First-principles data

* Ho3Ga5 [#63]: r2SCANh E_form -0.7 eV/atom